1. amorphous In-Ga-O with In:Ga = 3:1, O atom (bonded to 1 In and 2 Ga at 1.86 to 2.43 Å), defect-free, melt-quenched sample 2: HSE06 on r2SCAN geometries (remark: such values missed their lab check; a learned potential made the glass) C_Q (e²qQ/h) of ¹⁷O 5.16 MHz
2. baddeleyite (ZrO2), substitutional osmium impurity at the zirconium site, total magnetic moment 1 μB for q = -1 and 0 μB for q = -2: HISS (remark: the carrier changes its orbital on the way; such barriers missed their lab check, and real ones can be far lower) classical electron capture barrier at charge -1 from the configuration coordinate diagram 0.00 eV, Marcus barrier for conduction-band electron capture by the -1 charge state 0.01 eV
3. In-Ga-Zn oxide (amorphous, 10:1:1 metal atomic ratio), O atom (of a hydroxyl; neighbours In at 2.23 Å (which has 6 O), In at 2.35 Å (6 O), In at 2.41 Å (6 O); H at 0.971 Å; 0.97 Å from the defect) at interstitial H (charge +1; as a hydroxyl; nearest metals In at 2.5 Å, In at 2.6 Å, In at 2.6 Å, In at 2.9 Å and In at 3.1 Å), spectrum broadened by 1 eV, photon energies calibrated using the experimental ZnO peak: r2SCAN with a full core hole (remark: not checked against measurements; a learned potential made the glass) O K-edge absorption cross section at the 1st of 2 peaks 1.55 Mb, O K-edge XANES peak height (absolute cross section, 2nd of 2 peaks) 0.93 Mb
4. In-Ga-Zn oxide (amorphous, 1:3:2 metal atomic ratio), O atom (bonded to 1 In, 1 Ga and 2 Zn at 1.86 to 2.27 Å), defect-free, melt-quenched sample 4: HSE06 on r2SCAN geometries (remark: such values missed their lab check; a learned potential made the glass) C_Q (e²qQ/h) of ¹⁷O -2.72 MHz
5. perovskite SrTiO3 with 1 Ge for Ti in 4 formula units, stress-free, space group P4/m, pseudocubic axes a ≤ b ≤ c, single domain at 0 K and fixed strain: LDA (remark: the same calculation in r2SCAN+rVV10 missed its lab check; omits the quantum motion that keeps real SrTiO3 non-polar) average static dielectric constant 107, total (electronic + ionic) dielectric constant along a 119, b-axis static k value 119, static permittivity parallel to the c axis 82.4
6. cubic AlP, substitutional chlorine impurity at the phosphorus site, defect charge +2, carrier-phonon scattering not included: r2SCAN + T-matrix and Boltzmann transport (remark: this method missed its lab check on dopants that give free carriers; the defect's scattering is probably a little low) κ_lat(300 K) at a defect concentration of 1×10¹⁷ cm⁻³ 105 W/m·K, 300 K lattice thermal conductivity at a defect density of 1E18 cm-3 102 W/m·K, 300 K lattice thermal conductivity at a defect density of 1E19 cm-3 87.9 W/m·K, κph (T = 300 K, N_def = 1 × 10²⁰ cm⁻³) 51.4 W/m·K, kL (300 K, defect conc. 1e21 cm⁻³) 17.6 W/m·K
7. gas-phase formation of Nb(CH3)2Cl3 and CH4 from Nb(CH3)3Cl2 and HCl by protonolysis: CCSD(T)//ωB97X-D3(BJ) (remark: the same calculation in ωB97M-V missed its lab check on transition metals' reaction enthalpies) ΔH_rxn at 298 K -151.3 kJ/mol
8. bare β-Si3N4(0001), band of the C-H stretch of CH3 bonded to C (the highest in wavenumber of 3 such; one mode per cell) at the reacting site after the step Hf(NEtMe)4 → Hf(NEtMe)3* + NEtMe*, 1.5 nm² cell: PBEsol (remark: not checked against measurements; the product may have lower forms; rough, from few k-points) infrared intensity per cell, sum of the two in-plane polarizations 29 km/mol
9. H2_ads → 2 H_ads on Mo(110) (CH2CHCH2 precoverage = 1.8 nm⁻²), supercell area of 1.12 nm²: rev-vdW-DF2 hydrogen–hydrogen distance in the transition structure (bond being broken) 1.10 Å, abs(ν_imag) at the TS, rigid slab 862 1/cm, net charge on the adsorbate at the saddle point (Bader partitioning) -0.37 e
10. gaseous SbCl2(OMe), name: dichloro(methoxo)antimony: B2GP-PLYP-D3(BJ)//ωB97X-D3(BJ) (remark: not checked against measurements) ionisation energy (vertical) 10.50 eV, IE_ad 9.95 eV, adiabatic electron affinity 1.43 eV, VDE of the anion 3.17 eV
11. thermal ALD of Ir on Ir(211) from IrCp(CO)2, then H2O, doses: 10 Pa for 2 s then 100 Pa for 10 s, with 5 s purges: a mean-field microkinetic model on optB88-vdW//rev-vdW-DF2 (worse than guessing on published processes) (remark: this model missed its lab check; every site acts as a step edge in the model; the precursor already loosens a ligand as it lands; the model has no sink for the precursor's carbon, so any that stays limits growth; no growth of Ir, with solid C favoured; that may be false, as this functional puts deposition too far uphill; a gap in growth may be false, as a full layer can jam in the model) net Ir atom uptake per ALD cycle at 200 °C 0.00 atoms/nm²
12. free pair of neutral hydrogen and calcium atoms, lowest electronic state found, head-on collision, vs. center-of-mass energy: scalar-relativistic Hartree-Fock (remark: not checked against measurements) minimum internuclear distance at a collision energy of 1 eV 1.405 Å, minimum internuclear distance at a collision energy of 3 eV 1.258 Å, minimum internuclear distance at a collision energy of 10 eV 0.978 Å, minimum internuclear distance at a collision energy of 30 eV 0.685 Å, minimum internuclear distance at a collision energy of 100 eV 0.4469 Å, minimum internuclear distance at a collision energy of 300 eV 0.2733 Å